Computed values

Q: What does r2SCAN give for MgPd5Sb (112) (P4/mmm, #123)?
A: The work function is 4.69 eV.